Calculated properties

HfTiC (hafnium titanium carbide) (space group R3m, rhombohedral); r²SCAN; electronic DOS in a window of about ±0.2 eV centered on the Fermi energy: 0.610 states/eV per atom; Fermi-surface average of vF: 3.251 10⁵ m/s
zinc-blende AlP (space group F-43m); PBEsol; bulk elastic modulus: 87 GPa; vs measured: bulk modulus = 95 GPa
TiW₂CN₂ (space group P6̄m2, hexagonal); PBEsol; elastic modulus C33: 868.8 GPa; elastic modulus C44: 251.9 GPa; Drude plasma energy ħω_p averaged over directions: 2.573 eV; in-plane Drude plasma frequency: 3.005 eV; intraband plasma energy for polarisation parallel to the c axis: 1.341 eV; direction-averaged ρλ: 25.76 10⁻¹⁶ Ω m²
BeHgZnTe₃ (beryllium mercury zinc telluride) (space group P3m1, trigonal); PBE; bulk elastic modulus: 43 GPa